DFT results

Sr2AlNbO6 (strontium aluminum niobate) (P4/mmm, #123), +2% uniaxial strain along [001]
functional: DFT-HSE06
atomic volume: 12.1 Å³/atom

MgMnBr6 (P312, #149)
functional: DFT-HSE06
net magnetization: 0.38 μB per atom

ordered Si2.5Ge0.5P4 (Cc, #9)
functional: DFT-PBEsol
mean bond length between the P site and its 3 nearest neighbours: 2.272 angstrom

Cr8N (P42/mnm), on the lattice of V8N
functional: DFT-r2SCAN
elastic constant C33: 321.8 GPa
elastic constant C44: 79.50 GPa
Poisson's ratio from the Hill-averaged bulk and shear moduli: 0.246
vL (polycrystal): 6.441 km/s
polycrystalline shear wave velocity: 3.740 km/s
ΘD (elastic): 534.2 K

NbS2 (niobium(IV) sulfide), two-dimensional (2D) nanosheet
functional: GFN1-xTB (tight binding)
lowest zone-center optical phonon frequency (negative if imaginary): 126.1 cm⁻¹

InMnGaH6 (P312, #149)
functional: DFT-PBEsol
remark: doubtful
atomic volume: 9.6 Å³/atom

moganite (silicon(IV) oxide) (C2/c, #15), +1.6% biaxial strain in the (010) plane
functional: DFT-r2SCAN
E_strain: 1.117 meV per atom
average in-plane stress (tensile positive): 1.362 GPa

PtCu2Te6 (P-31m, #162)
functional: DFT-PBEsol
density of states N(E) averaged over approximately EF ± 0.2 eV: 0.471 states/eV per atom

Fe3PtPdNi7 (Pmmm, #47), +1.8% shear strain between [010] and [001]
functional: DFT-r2SCAN
density of states N(E) averaged over approximately EF ± 0.4 eV: 0.688 states/eV per atom
spin polarisation in the vicinity of the Fermi level: -55.48 %
largest single-site spin moment (m_max): 3.291 μ_B
E_strain: 1.624 meV per atom
shear stress σs: 2.429 GPa

MnRuRhGe (F-43m, #216), -1% biaxial strain in the (001) plane
functional: DFT-r2SCAN
net magnetization: 1.02 μB per atom

Pt3In (I4/mmm), +1.6% uniaxial strain along [110]
functional: DFT-r2SCAN
mean lateral strain ε_lat: -0.611 %

ScAuPd4 (F-43m), on the lattice of ErAuPd4
functional: DFT-r2SCAN
compression modulus: 127 GPa

KSrAs (P4/nmm, #129)
functional: PET-OMAD-S+D3(BJ) (machine-learned potential)
elastic constant C44: 3.65 GPa
Poisson's ratio from the Hill-averaged bulk and shear moduli: 0.337

Mg6SeS2Te3 (P31m), +1% biaxial strain in the (0001) plane, other dimensions held
functional: DFT-r2SCAN
effective mass of electrons: 0.25 m_0

ZrAu7 (Fm-3m, #225)
functional: DFT-r2SCAN
atomic volume: 18.1 Å³/atom

Ga5AlB2N8 (P3m1, #156), at 3 GPa
functional: AM05
computed band gap Eg: 2.77 eV